{"formula": "amorphous In-Zn oxide (In:Zn = 2:1)", "case": "In atom (bonded to 5 O; 3.75 Å from the defect) at an O vacancy holding one H (charge +1; as H on metal; the missing O was bonded to 4 In and 1 Zn; nearest metals Zn at 2.1 Å, In at 2.3 Å, In at 2.3 Å, In at 2.5 Å and In at 2.7 Å)", "xc": "r2SCAN", "remark": "not checked against measurements; a learned potential made the glass; without the cell's charged background, about 0.2 eV higher per unit of positive charge; with the core hole its sign may differ", "In 1s XPS binding energy shift (initial-state approximation) referenced to the mean of all In sites in the defect-free film [eV]": 0.05, "initial-state In 1s core-level binding energy shift relative to the same atom in the defect-free structure [eV]": 0.01}
{"formula": "amorphous oxide of In and Ga in the atomic ratio 3:1", "case": "In atom (bonded to 6 O; 2.79 Å from the defect) at interstitial H (charge -1; as a hydroxyl; nearest metals Ga at 2.4 Å, In at 2.6 Å, In at 2.7 Å, In at 2.8 Å and In at 2.9 Å)", "xc": "r2SCAN", "remark": "not checked against measurements; a learned potential made the glass; metals trap two of the electrons, and in HSE06 such forms are almost never as stable as charge +1; includes a lasting rearrangement of the glass; without the cell's charged background, about 0.2 eV higher per unit of positive charge; with the core hole its sign may differ", "In 1s XPS binding energy shift (initial-state approximation) referenced to the mean of all In sites in the defect-free film [eV]": -0.28, "initial-state In 1s core-level binding energy shift relative to the same atom in the defect-free structure [eV]": 0.13}
{"formula": "amorphous oxide with a metal composition of In:Ga:Zn = 2:1:3", "case": "In atom (bonded to 5 O; 2.32 Å from the defect) at interstitial H (charge -1; as a hydroxyl; nearest metals In at 2.3 Å, In at 2.5 Å, Zn at 2.5 Å, Zn at 2.6 Å and Zn at 2.7 Å)", "xc": "r2SCAN", "remark": "not checked against measurements; a learned potential made the glass; metals trap two of the electrons, and in HSE06 such forms are almost never as stable as charge +1; without the cell's charged background, about 0.2 eV higher per unit of positive charge; with the core hole its sign may differ", "In 1s XPS binding energy shift (initial-state approximation) referenced to the mean of all In sites in the defect-free film [eV]": 0.32, "initial-state In 1s core-level binding energy shift relative to the same atom in the defect-free structure [eV]": 0.10}
{"formula": "amorphous In-Zn oxide (In:Zn = 1:5)", "case": "In atom (bonded to 5 O; 3.60 Å from the defect) at an O vacancy holding one H (charge +1; as H on metal; the missing O was bonded to 4 Zn; nearest metals Zn at 1.9 Å, Zn at 2.0 Å, Zn at 2.1 Å, Zn at 2.1 Å and Zn at 3.5 Å)", "xc": "r2SCAN", "remark": "not checked against measurements; a learned potential made the glass; without the cell's charged background, about 0.2 eV higher per unit of positive charge; with the core hole its sign may differ", "In 1s XPS binding energy shift (initial-state approximation) referenced to the mean of all In sites in the defect-free film [eV]": -0.07, "initial-state In 1s core-level binding energy shift relative to the same atom in the defect-free structure [eV]": 0.01}
{"formula": "amorphous oxide with a metal composition of In:Ga:Zn = 1:3:2", "case": "In atom (bonded to 6 O; 2.62 Å from the defect) at interstitial H (charge +1; as a hydroxyl; nearest metals Zn at 2.5 Å, Zn at 2.5 Å, In at 2.6 Å, In at 2.7 Å and In at 2.8 Å)", "xc": "r2SCAN", "remark": "not checked against measurements; a learned potential made the glass; without the cell's charged background, about 0.2 eV higher per unit of positive charge; with the core hole its sign may differ", "In 1s XPS binding energy shift (initial-state approximation) referenced to the mean of all In sites in the defect-free film [eV]": 0.16, "initial-state In 1s core-level binding energy shift relative to the same atom in the defect-free structure [eV]": 0.42}
{"formula": "amorphous oxide with a metal composition of In:Ga:Zn = 2:1:1", "case": "In atom (bonded to 7 O; 3.67 Å from the defect) at interstitial H (charge -1; as H on metal; nearest metals In at 1.8 Å, In at 1.9 Å, Zn at 2.7 Å, Zn at 3.0 Å and In at 3.2 Å)", "xc": "r2SCAN", "remark": "not checked against measurements; a learned potential made the glass; usually not the lowest form at this charge; without the cell's charged background, about 0.2 eV higher per unit of positive charge; with the core hole its sign may differ", "In 1s XPS binding energy shift (initial-state approximation) referenced to the mean of all In sites in the defect-free film [eV]": -0.46, "initial-state In 1s core-level binding energy shift relative to the same atom in the defect-free structure [eV]": -0.09}
{"formula": "amorphous oxide with a metal composition of In:Ga:Zn = 4:1:1", "case": "In atom (neighbours O at 2.03, 2.08, 2.09 and 2.10 Å; nearest metal In at 3.13 Å; 2.41 Å from the defect) at an O vacancy (charge +2; the missing O was bonded to 4 In; nearest metals In at 2.2 Å, In at 2.4 Å, In at 2.5 Å, In at 2.7 Å and In at 3.6 Å)", "xc": "r2SCAN", "remark": "not checked against measurements; a learned potential made the glass; without the cell's charged background, about 0.2 eV higher per unit of positive charge; with the core hole its sign may differ", "In 1s XPS binding energy shift (initial-state approximation) referenced to the mean of all In sites in the defect-free film [eV]": 0.81, "initial-state In 1s core-level binding energy shift relative to the same atom in the defect-free structure [eV]": 0.60}
{"formula": "amorphous In-Zn oxide (In:Zn = 5:1)", "case": "In atom (neighbours O at 2.11, 2.16, 2.19 and 2.24 Å; H at 1.78 Å; nearest metal In at 3.17 Å; 1.78 Å from the defect) at an O vacancy holding two H (charge +2; as one H on metal and a hydroxyl; the missing O was bonded to 3 In; nearest metals In at 2.0 Å, In at 2.3 Å, In at 2.7 Å, Zn at 2.8 Å and In at 3.5 Å)", "xc": "r2SCAN", "remark": "not checked against measurements; a learned potential made the glass; without the cell's charged background, about 0.2 eV higher per unit of positive charge; with the core hole its sign may differ", "In 1s XPS binding energy shift (initial-state approximation) referenced to the mean of all In sites in the defect-free film [eV]": 0.53, "initial-state In 1s core-level binding energy shift relative to the same atom in the defect-free structure [eV]": 0.47}
{"formula": "In₂O₃ in the amorphous state", "case": "In atom (with a share of the trapped electrons; neighbours O at 2.04, 2.07, 2.09 and 2.12 Å; nearest metal In at 3.14 Å; 5.09 Å from the defect) at interstitial H (charge -1; as a hydroxyl; nearest metals In at 2.5 Å, In at 2.7 Å, In at 2.9 Å, In at 2.9 Å and In at 3.1 Å)", "xc": "r2SCAN", "remark": "not checked against measurements; a learned potential made the glass; the structure isn't a minimum in HSE06; it may ionize in a larger cell; metals trap two of the electrons, and in HSE06 such forms are almost never as stable as charge +1; without the cell's charged background, about 0.2 eV higher per unit of positive charge; with the core hole its sign may differ", "In 1s XPS binding energy shift (initial-state approximation) referenced to the mean of all In sites in the defect-free film [eV]": 0.01, "initial-state In 1s core-level binding energy shift relative to the same atom in the defect-free structure [eV]": 0.45}
{"formula": "amorphous oxide with a metal composition of In:Ga:Zn = 10:1:1", "case": "In atom (bonded to 5 O; to 6 O without the defect; 2.83 Å from the defect) at an O vacancy holding one H (charge +1; as H on metal; the missing O was bonded to 3 In and 1 Ga; nearest metals Ga at 1.9 Å, In at 2.3 Å, In at 2.5 Å, In at 2.8 Å and In at 3.5 Å)", "xc": "r2SCAN", "remark": "not checked against measurements; a learned potential made the glass; without the cell's charged background, about 0.2 eV higher per unit of positive charge; with the core hole its sign may differ", "In 1s XPS binding energy shift (initial-state approximation) referenced to the mean of all In sites in the defect-free film [eV]": 0.19, "initial-state In 1s core-level binding energy shift relative to the same atom in the defect-free structure [eV]": 0.27}
{"formula": "amorphous oxide with a metal composition of In:Ga:Zn = 2:3:1", "case": "In atom (bonded to 5 O and 1 H; to 6 O without the defect; 2.25 Å from the defect) at an O vacancy holding one H (charge +1; as H on metal; the missing O was bonded to 1 In and 2 Ga; nearest metals Ga at 1.8 Å, In at 2.2 Å, Ga at 2.5 Å, Ga at 3.4 Å and Ga at 3.8 Å)", "xc": "r2SCAN", "remark": "not checked against measurements; a learned potential made the glass; without the cell's charged background, about 0.2 eV higher per unit of positive charge; with the core hole its sign may differ", "In 1s XPS binding energy shift (initial-state approximation) referenced to the mean of all In sites in the defect-free film [eV]": 0.24, "initial-state In 1s core-level binding energy shift relative to the same atom in the defect-free structure [eV]": 0.08}
{"formula": "amorphous oxide with a metal composition of In:Ga:Zn = 3:1:2", "case": "In atom (bonded to 5 O and 1 H; to 6 O without the defect; 2.02 Å from the defect) at an O vacancy holding two H (charge 0; as two H on metals; the missing O was bonded to 2 In, 1 Ga and 1 Zn; nearest metals In at 2.0 Å, In at 2.2 Å, Ga at 2.3 Å, Zn at 2.8 Å and Ga at 3.3 Å)", "xc": "r2SCAN", "remark": "not checked against measurements; a learned potential made the glass; includes a lasting rearrangement of the glass; with the core hole its sign may differ", "In 1s XPS binding energy shift (initial-state approximation) referenced to the mean of all In sites in the defect-free film [eV]": 0.03, "initial-state In 1s core-level binding energy shift relative to the same atom in the defect-free structure [eV]": 0.27}
{"formula": "amorphous oxide with a metal composition of In:Ga:Zn = 1:3:6", "case": "In atom (neighbours O at 2.10, 2.13, 2.17 and 2.20 Å; H at 1.87 Å; nearest metal Ga at 3.24 Å; 1.86 Å from the defect) at an O vacancy holding one H (charge +1; as H on metal; the missing O was bonded to 3 In and 1 Zn; nearest metals In at 2.2 Å, In at 2.5 Å, Zn at 2.5 Å, In at 2.5 Å and In at 3.0 Å)", "xc": "r2SCAN", "remark": "not checked against measurements; a learned potential made the glass; without the cell's charged background, about 0.2 eV higher per unit of positive charge; with the core hole its sign may differ", "In 1s XPS binding energy shift (initial-state approximation) referenced to the mean of all In sites in the defect-free film [eV]": 0.52, "initial-state In 1s core-level binding energy shift relative to the same atom in the defect-free structure [eV]": 0.23}
{"formula": "amorphous In-Ga oxide (In:Ga = 1:5)", "case": "In atom (bonded to 6 O; 3.79 Å from the defect) at interstitial H (charge -1; as H on metal; nearest metals Ga at 1.6 Å, Ga at 1.9 Å, Ga at 2.6 Å, Ga at 2.9 Å and Ga at 3.0 Å)", "xc": "r2SCAN", "remark": "not checked against measurements; a learned potential made the glass; usually not the lowest form at this charge; without the cell's charged background, about 0.2 eV higher per unit of positive charge; with the core hole its sign may differ", "In 1s XPS binding energy shift (initial-state approximation) referenced to the mean of all In sites in the defect-free film [eV]": 0.10, "initial-state In 1s core-level binding energy shift relative to the same atom in the defect-free structure [eV]": -0.15}
{"formula": "amorphous oxide with a metal composition of In:Ga:Zn = 3:1:1", "case": "In atom (bonded to 6 O; 3.11 Å from the defect) at an O vacancy holding two H (charge +2; as one H on metal and a hydroxyl; the missing O was bonded to 3 In and 1 Zn; nearest metals In at 2.1 Å, In at 2.2 Å, Zn at 2.7 Å, In at 2.7 Å and Zn at 2.9 Å)", "xc": "r2SCAN", "remark": "not checked against measurements; a learned potential made the glass; without the cell's charged background, about 0.2 eV higher per unit of positive charge; with the core hole its sign may differ", "In 1s XPS binding energy shift (initial-state approximation) referenced to the mean of all In sites in the defect-free film [eV]": -0.06, "initial-state In 1s core-level binding energy shift relative to the same atom in the defect-free structure [eV]": 0.16}
{"formula": "amorphous oxide with a metal composition of In:Ga:Zn = 1:4:1", "case": "In atom (bonded to 6 O; 2.80 Å from the defect) at interstitial H (charge +1; as a hydroxyl; nearest metals Ga at 2.3 Å, Zn at 2.3 Å, Ga at 2.4 Å, Ga at 2.5 Å and In at 2.8 Å)", "xc": "r2SCAN", "remark": "not checked against measurements; a learned potential made the glass; without the cell's charged background, about 0.2 eV higher per unit of positive charge; with the core hole its sign may differ", "In 1s XPS binding energy shift (initial-state approximation) referenced to the mean of all In sites in the defect-free film [eV]": -0.23, "initial-state In 1s core-level binding energy shift relative to the same atom in the defect-free structure [eV]": 0.32}